Relaxed structures from a DFT study of the N vacancy at the perfect basal screw dislocation in GaN (P63mc)

They can include metastable forms and reference structures, such as a clean host or a free molecule. Learned potentials proposed many of the starting structures, and made any amorphous part.

The defect in the dipole's cell (Ga288N287, charge +1), relaxed in r2SCAN:
575
Lattice="16.6421 -15.5336 1.5917 16.5744 15.5336 -1.592 0 0 12.7345" pbc="T T T"
N 23.265 7.463 -0.664
Ga 23.259 5.517 -0.558
Ga 10.366 8.08 -0.634
N 12.207 7.451 -0.479
Ga 21.427 8.103 -0.503
N 21.434 10.053 -0.488
Ga 12.212 10.667 -0.499
N 21.427 4.883 -0.384
Ga 12.222 5.499 -0.417
N 17.741 7.459 -0.402
Ga 15.9 8.091 -0.399
N 15.901 10.042 -0.408
Ga 17.74 10.682 -0.397
N 15.909 4.865 -0.309
Ga 17.743 5.509 -0.315
N 17.733 12.633 -0.326
Ga 15.896 13.267 -0.309
N 12.207 2.264 -0.181
Ga 21.392 2.935 -0.21
N 17.733 2.275 -0.128
Ga 15.898 2.915 -0.14
N 15.933 -0.317 0.141
Ga 17.761 0.328 0.117
N 21.445 -0.321 0.213
Ga 12.242 0.32 0.185
N 3.853 2.276 0.206
Ga 29.691 2.919 0.18
N 17.769 -2.903 0.326
Ga 15.93 -2.266 0.303
Ga 23.243 0.354 0.296
N 12.246 -2.915 0.395
Ga 21.457 -2.273 0.42
N 10.431 -0.32 0.382
N 25.975 2.246 0.441
Ga 12.243 -4.861 0.497
Ga 10.413 -2.264 0.539
N 23.298 -2.894 0.62
Ga 7.609 2.903 0.561
N 7.612 4.853 0.609
N 10.402 -5.493 0.665
Ga 23.305 -4.853 0.65
Ga 26.038 5.513 0.671
N 27.012 -5.497 0.923
Ga 6.699 -4.839 0.949
N 9.43 7.442 0.943
Ga 24.198 8.104 0.906
N 6.69 -2.886 0.97
Ga 27.022 -2.272 1.032
N 24.213 4.863 1.017
Ga 9.443 5.487 0.962
Ga 24.197 2.912 1.109
N 20.501 7.467 1.104
Ga 13.138 8.083 1.119
N 13.14 10.034 1.097
Ga 20.504 10.686 1.119
N 28.853 -2.916 1.183
Ga 4.854 -2.266 1.177
N 27.031 -0.326 1.154
N 9.393 2.251 1.245
N 13.151 4.859 1.199
Ga 20.497 5.52 1.207
N 14.978 7.453 1.193
Ga 18.661 8.098 1.184
N 18.665 10.048 1.186
Ga 14.979 10.672 1.185
Ga 6.644 0.353 1.319
N 18.665 4.873 1.285
Ga 14.985 5.501 1.268
N 14.977 12.624 1.267
Ga 18.659 13.27 1.273
N 4.836 -0.315 1.389
N 32.525 -0.315 1.435
Ga 28.841 0.321 1.386
N 20.466 2.275 1.414
Ga 13.139 2.912 1.402
Ga 18.642 2.923 1.449
Ga 1.142 0.33 1.471
N 14.974 2.271 1.467
N 14.959 -13.26 1.711
Ga 18.672 -12.611 1.749
N 18.684 -0.317 1.737
Ga 15.002 0.323 1.716
N 13.178 -0.321 1.792
Ga 20.504 0.338 1.755
N 28.799 2.261 1.782
Ga 4.791 2.926 1.838
N 18.692 -10.662 1.912
Ga 15.006 -10.031 1.925
N 15.009 -2.908 1.911
Ga 18.689 -2.268 1.911
N 13.168 -10.674 1.998
Ga 20.53 -10.022 1.998
N 15.003 -8.081 1.997
Ga 18.69 -7.44 2.01
N 18.694 -5.49 2.001
Ga 15.007 -4.856 1.999
N 20.528 -2.905 2.01
Ga 13.171 -2.269 1.96
N 24.289 -0.31 2.014
Ga 9.446 0.322 1.965
N 6.587 2.245 2.024
Ga 26.987 2.921 1.985
N 20.53 -8.073 2.093
Ga 13.166 -7.441 2.071
N 13.169 -5.495 2.084
Ga 20.534 -4.858 2.07
N 9.463 -2.9 2.173
Ga 24.244 -2.261 2.22
N 26.991 4.858 2.214
Ga 6.66 5.485 2.19
N 9.459 -8.075 2.257
Ga 24.233 -7.455 2.296
N 24.241 -5.497 2.261
Ga 9.472 -4.848 2.27
N 7.632 -5.48 2.521
Ga 26.078 -4.865 2.501
N 23.267 7.453 2.518
Ga 10.368 8.073 2.547
N 26.069 -2.91 2.577
Ga 7.64 -2.25 2.552
N 10.39 4.851 2.596
Ga 23.265 5.504 2.615
N 12.209 7.447 2.704
Ga 21.429 8.101 2.682
N 21.435 10.051 2.696
Ga 12.214 10.658 2.683
N 3.922 -2.897 2.768
Ga 29.784 -2.278 2.802
N 7.686 -0.307 2.761
Ga 26.049 0.32 2.763
N 23.193 2.245 2.801
Ga 10.38 2.908 2.835
N 21.429 4.879 2.797
Ga 12.223 5.496 2.767
N 17.741 7.458 2.783
Ga 15.901 8.089 2.785
N 15.904 10.039 2.775
Ga 17.743 10.68 2.787
N 15.908 4.864 2.875
Ga 17.742 5.509 2.871
N 17.739 12.631 2.858
Ga 15.903 13.262 2.874
N 2.073 -0.313 3.037
N 29.783 -0.327 2.955
Ga 3.9 0.341 3.028
Ga 31.61 0.32 3.049
N 12.208 2.265 3.005
Ga 15.895 2.915 3.047
Ga 21.394 2.931 2.965
N 17.728 2.274 3.064
N 17.74 -13.258 3.315
Ga 15.908 -12.618 3.319
N 15.929 -0.318 3.327
Ga 17.755 0.328 3.304
N 21.446 -0.322 3.393
Ga 12.242 0.32 3.37
N 3.854 2.276 3.388
Ga 29.747 2.912 3.372
N 15.929 -10.671 3.501
Ga 17.767 -10.026 3.51
N 17.767 -2.904 3.511
Ga 15.928 -2.267 3.488
Ga 23.248 0.348 3.456
N 21.459 -10.657 3.591
Ga 12.248 -10.027 3.616
N 17.766 -8.077 3.594
Ga 15.927 -7.442 3.588
N 15.93 -5.493 3.592
Ga 17.769 -4.855 3.584
N 12.246 -2.914 3.58
Ga 21.456 -2.275 3.6
N 10.431 -0.32 3.566
N 25.989 2.243 3.579
N 12.236 -8.08 3.671
Ga 21.461 -7.447 3.699
N 21.466 -5.492 3.678
Ga 12.243 -4.86 3.682
Ga 10.413 -2.263 3.723
Ga 7.608 2.904 3.745
Ga 10.398 -7.44 3.831
N 10.403 -5.492 3.85
Ga 23.303 -4.858 3.828
N 23.296 -2.899 3.799
N 7.611 4.855 3.793
Ga 26.046 5.497 3.842
N 23.299 -8.093 3.866
N 27.015 -5.507 4.103
Ga 6.699 -4.838 4.134
Ga 9.444 5.487 4.147
N 9.431 7.443 4.128
Ga 24.201 8.095 4.086
N 6.69 -2.886 4.155
Ga 27.025 -2.287 4.199
N 24.219 4.857 4.196
N 27.045 -0.337 4.33
Ga 24.211 2.912 4.258
N 20.503 7.464 4.288
Ga 13.14 8.077 4.302
N 13.144 10.026 4.279
Ga 20.505 10.684 4.304
N 28.856 -2.926 4.366
Ga 4.853 -2.266 4.361
N 9.392 2.252 4.429
N 13.151 4.86 4.385
Ga 20.501 5.517 4.389
N 14.98 7.45 4.378
Ga 18.663 8.096 4.368
N 18.665 10.046 4.372
Ga 14.983 10.667 4.368
N 14.985 12.618 4.45
Ga 6.643 0.353 4.503
N 18.669 4.871 4.469
Ga 14.987 5.5 4.454
Ga 18.66 13.268 4.46
N 4.834 -0.315 4.574
N 32.54 -0.321 4.621
Ga 28.857 0.305 4.562
N 20.477 2.274 4.598
Ga 13.14 2.912 4.588
Ga 18.65 2.922 4.634
Ga 1.152 0.328 4.656
N 14.976 2.272 4.656
N 14.997 -13.267 4.904
Ga 18.673 -12.612 4.929
N 18.687 -0.318 4.92
Ga 15.003 0.323 4.902
Ga 20.506 0.336 4.936
N 13.178 -0.321 4.978
N 28.813 2.25 4.96
Ga 4.79 2.926 5.022
N 18.691 -10.662 5.095
Ga 15.012 -10.03 5.109
N 15.009 -2.908 5.096
Ga 13.171 -2.269 5.145
Ga 18.688 -2.268 5.094
Ga 9.445 0.323 5.149
Ga 26.999 2.907 5.13
N 13.175 -10.678 5.182
Ga 20.53 -10.023 5.181
N 15.005 -8.081 5.182
Ga 18.69 -7.441 5.193
N 18.694 -5.49 5.185
Ga 15.008 -4.857 5.183
N 20.528 -2.906 5.193
N 24.294 -0.322 5.191
N 6.586 2.245 5.208
N 20.53 -8.074 5.277
Ga 13.167 -7.444 5.254
N 13.17 -5.498 5.268
Ga 20.533 -4.86 5.253
N 9.463 -8.089 5.438
N 24.237 -5.504 5.441
N 9.463 -2.901 5.357
Ga 24.243 -2.275 5.395
N 26.993 4.839 5.395
Ga 6.66 5.487 5.375
Ga 24.232 -7.461 5.478
Ga 9.471 -4.849 5.454
N 7.634 -5.487 5.703
Ga 26.076 -4.884 5.675
N 26.066 -2.931 5.743
Ga 7.64 -2.25 5.737
N 23.271 7.448 5.7
Ga 10.366 8.077 5.734
N 10.389 4.853 5.78
Ga 23.27 5.498 5.794
N 7.686 -0.307 5.945
Ga 26.055 0.286 5.906
N 12.208 7.451 5.889
Ga 21.432 8.097 5.865
N 21.437 10.048 5.88
Ga 12.224 10.644 5.867
N 3.922 -2.898 5.953
Ga 29.795 -2.288 5.979
N 23.215 2.245 5.987
Ga 10.379 2.909 6.019
N 21.435 4.876 5.979
Ga 12.222 5.498 5.951
N 17.742 7.456 5.968
Ga 15.902 8.087 5.97
N 15.903 10.039 5.962
Ga 17.742 10.679 5.972
N 17.736 12.63 6.044
N 29.801 -0.336 6.133
Ga 21.41 2.929 6.147
N 15.912 4.863 6.061
Ga 17.747 5.507 6.056
Ga 15.899 13.261 6.062
N 2.074 -0.315 6.227
Ga 3.9 0.341 6.215
Ga 31.624 0.315 6.23
N 12.207 2.265 6.188
Ga 15.904 2.914 6.234
N 17.743 2.275 6.253
N 17.757 -13.261 6.502
Ga 15.932 -12.618 6.506
N 15.935 -0.317 6.512
Ga 17.763 0.328 6.49
Ga 29.772 2.91 6.54
N 21.451 -0.324 6.574
Ga 12.242 0.32 6.553
Ga 23.247 0.348 6.619
N 3.855 2.276 6.575
N 15.933 -10.671 6.686
Ga 17.771 -10.025 6.694
N 17.77 -2.903 6.696
Ga 15.93 -2.267 6.672
N 10.43 -0.32 6.75
N 21.459 -10.656 6.775
Ga 12.252 -10.032 6.798
N 17.768 -8.076 6.779
Ga 15.929 -7.442 6.773
N 15.932 -5.493 6.776
Ga 17.77 -4.854 6.769
N 12.246 -2.916 6.764
Ga 21.453 -2.277 6.781
N 26 2.214 6.769
N 12.237 -8.087 6.854
Ga 21.459 -7.448 6.884
N 21.464 -5.493 6.863
Ga 12.243 -4.862 6.865
Ga 10.413 -2.263 6.907
Ga 7.608 2.905 6.929
Ga 10.399 -7.446 7.012
N 10.403 -5.497 7.033
Ga 23.302 -4.868 7.009
N 23.292 -2.908 6.974
N 7.612 4.855 6.977
Ga 26.04 5.494 7.021
N 23.299 -8.09 7.052
N 27.014 -5.497 7.292
Ga 6.701 -4.841 7.316
N 6.691 -2.888 7.339
Ga 27.045 -2.355 7.344
Ga 9.443 5.489 7.331
N 9.43 7.446 7.313
Ga 24.201 8.094 7.268
N 27.086 -0.404 7.435
N 24.222 4.854 7.378
N 28.874 -2.942 7.546
Ga 4.854 -2.267 7.545
Ga 24.223 2.909 7.456
N 20.505 7.46 7.472
Ga 13.138 8.08 7.49
N 13.141 10.031 7.473
Ga 20.506 10.684 7.487
N 9.392 2.251 7.613
N 13.151 4.861 7.568
Ga 14.987 5.5 7.637
Ga 20.508 5.512 7.574
N 14.978 7.452 7.562
Ga 18.664 8.095 7.552
N 18.666 10.046 7.556
Ga 14.98 10.67 7.555
N 14.973 12.622 7.637
Ga 18.659 13.269 7.644
Ga 28.879 0.286 7.731
Ga 6.644 0.353 7.687
N 18.676 4.868 7.654
N 4.836 -0.316 7.758
N 32.531 -0.321 7.815
Ga 1.147 0.327 7.845
N 14.975 2.271 7.837
N 20.516 2.276 7.795
Ga 13.14 2.913 7.77
Ga 18.673 2.919 7.823
N 15.011 -13.271 8.086
Ga 18.675 -12.613 8.12
N 18.701 -0.314 8.106
Ga 15.003 0.323 8.085
Ga 20.527 0.337 8.128
N 28.844 2.23 8.132
N 13.179 -0.321 8.16
Ga 4.791 2.927 8.207
Ga 27.083 2.916 8.206
N 18.692 -10.663 8.281
Ga 15.016 -10.03 8.293
N 15.009 -2.908 8.279
Ga 13.171 -2.269 8.328
Ga 18.693 -2.265 8.279
Ga 9.445 0.323 8.332
N 13.176 -10.684 8.366
Ga 20.53 -10.023 8.366
N 15.004 -8.083 8.366
Ga 13.166 -7.446 8.437
Ga 18.691 -7.439 8.378
N 18.697 -5.488 8.369
Ga 15.008 -4.857 8.366
Ga 20.536 -4.856 8.44
N 20.535 -2.899 8.381
N 24.274 -0.341 8.372
N 6.587 2.245 8.392
N 20.53 -8.074 8.462
N 13.17 -5.5 8.451
N 9.463 -2.901 8.54
N 9.466 -8.096 8.622
N 24.241 -5.489 8.63
Ga 9.472 -4.848 8.635
Ga 24.215 -2.31 8.578
N 26.985 4.809 8.581
Ga 6.661 5.489 8.559
Ga 24.234 -7.453 8.664
N 7.636 -5.488 8.886
Ga 26.08 -4.866 8.871
N 26.074 -2.886 8.935
Ga 7.64 -2.25 8.919
N 23.27 7.454 8.88
Ga 10.365 8.081 8.918
Ga 26.07 -0.02 8.982
N 10.389 4.853 8.963
Ga 23.272 5.505 8.979
Ga 21.431 8.1 9.047
N 3.922 -2.898 9.136
N 7.686 -0.307 9.128
Ga 12.221 5.499 9.135
N 12.205 7.452 9.074
N 17.741 7.457 9.149
N 15.902 10.041 9.146
N 21.436 10.05 9.063
Ga 12.211 10.665 9.053
Ga 29.782 -2.283 9.171
N 23.325 2.265 9.221
Ga 10.379 2.909 9.202
N 15.912 4.864 9.243
N 21.444 4.872 9.165
Ga 17.746 5.507 9.237
Ga 15.901 8.09 9.154
Ga 17.741 10.68 9.155
N 17.733 12.632 9.226
Ga 15.896 13.265 9.245
N 29.768 -0.329 9.332
Ga 21.462 2.925 9.346
N 2.073 -0.315 9.412
Ga 3.899 0.341 9.398
Ga 31.601 0.319 9.422
N 12.207 2.265 9.371
N 17.737 2.274 9.427
Ga 15.902 2.915 9.412
N 17.748 -13.26 9.69
Ga 15.92 -12.62 9.703
N 15.935 -0.317 9.693
Ga 12.242 0.32 9.736
Ga 17.763 0.328 9.671
N 21.483 -0.307 9.763
N 3.854 2.276 9.759
Ga 29.725 2.917 9.766
N 15.931 -10.672 9.873
Ga 17.77 -10.026 9.879
N 12.246 -2.915 9.946
N 17.771 -2.902 9.878
Ga 15.93 -2.266 9.855
N 10.43 -0.32 9.933
Ga 23.299 0.36 9.864
N 21.46 -10.656 9.959
Ga 12.258 -10.033 9.986
N 12.233 -8.091 10.037
N 17.767 -8.076 9.962
Ga 15.929 -7.441 9.957
N 15.932 -5.492 9.959
N 21.467 -5.491 10.047
Ga 12.244 -4.859 10.047
Ga 17.771 -4.853 9.952
Ga 21.462 -2.264 9.972
Ga 21.461 -7.446 10.068
Ga 10.413 -2.263 10.09
Ga 7.609 2.905 10.112
N 23.3 -8.088 10.235
Ga 10.398 -7.439 10.195
N 10.404 -5.494 10.214
Ga 23.303 -4.86 10.206
N 23.299 -2.9 10.177
N 7.612 4.855 10.16
Ga 26.037 5.512 10.223
N 27.01 -5.493 10.476
Ga 6.701 -4.841 10.499
N 6.691 -2.888 10.521
Ga 9.443 5.489 10.514
N 9.43 7.445 10.495
Ga 24.198 8.097 10.452
Ga 27.02 -2.283 10.588
N 24.207 4.896 10.571
N 13.137 10.038 10.649
N 28.845 -2.909 10.736
Ga 4.854 -2.266 10.728
N 26.983 -0.265 10.665
N 14.976 7.454 10.744
N 20.504 7.463 10.653
Ga 13.136 8.085 10.672
Ga 18.663 8.097 10.734
N 18.665 10.047 10.738
Ga 14.976 10.676 10.737
Ga 20.504 10.686 10.669
N 9.392 2.251 10.796
Ga 24.266 2.95 10.756
N 13.15 4.861 10.75
N 18.672 4.872 10.835
Ga 14.985 5.502 10.819
Ga 20.505 5.515 10.754
N 14.968 12.629 10.818
Ga 18.658 13.27 10.825
N 4.836 -0.316 10.941
Ga 28.82 0.344 10.921
Ga 6.644 0.353 10.87
N 32.527 -0.317 10.995
Ga 1.143 0.329 11.026
N 14.974 2.271 11.017
N 20.492 2.277 10.956
Ga 13.14 2.913 10.952
Ga 18.659 2.922 10.994
N 14.978 -13.266 11.279
Ga 18.674 -12.612 11.304
N 13.179 -0.321 11.343
N 18.698 -0.314 11.285
Ga 15.003 0.323 11.266
Ga 20.522 0.34 11.303
N 28.695 2.283 11.309
Ga 4.791 2.926 11.39
N 18.692 -10.662 11.465
Ga 15.012 -10.029 11.478
Ga 20.53 -10.022 11.55
N 15.003 -8.081 11.548
Ga 15.008 -4.857 11.549
N 15.009 -2.908 11.462
Ga 13.171 -2.269 11.511
Ga 18.693 -2.265 11.462
Ga 9.445 0.323 11.516
Ga 26.822 2.963 11.5
N 13.171 -10.676 11.554
N 20.53 -8.073 11.645
Ga 13.165 -7.443 11.622
Ga 18.691 -7.439 11.561
N 13.169 -5.498 11.633
N 18.696 -5.488 11.552
Ga 20.535 -4.855 11.622
N 20.533 -2.9 11.56
N 24.285 -0.303 11.579
N 6.587 2.245 11.575
N 9.463 -2.901 11.723
Ga 6.66 5.487 11.742
N 9.464 -8.08 11.797
Ga 24.234 -7.453 11.849
N 24.242 -5.493 11.815
Ga 9.471 -4.849 11.82
Ga 24.241 -2.256 11.778
N 26.984 4.892 11.777
N 7.634 -5.486 12.07
Ga 26.078 -4.86 12.056
N 26.07 -2.896 12.131
Ga 7.641 -2.25 12.103
N 10.39 4.852 12.146
N 3.921 -2.897 12.319
N 7.686 -0.307 12.311
Ga 26.026 0.348 12.342
Ga 29.777 -2.264 12.355
N 23.184 2.251 12.378
Ga 10.38 2.908 12.385
N 29.755 -0.308 12.495
N 2.072 -0.313 12.592
Ga 3.899 0.341 12.58
Ga 31.592 0.326 12.597
N 17.743 -13.259 12.871
Ga 15.914 -12.617 12.882
N 15.93 -10.67 13.055
N 21.46 -10.656 13.142
Ga 17.769 -10.025 13.062
N 17.766 -8.076 13.145
Ga 15.927 -7.442 13.141
N 15.931 -5.493 13.143
Ga 17.77 -4.854 13.135
Ga 12.243 -10.023 13.172
N 12.236 -8.077 13.22
N 21.467 -5.49 13.229
Ga 21.461 -7.445 13.251
N 23.299 -8.091 13.418
Ga 10.397 -7.442 13.381
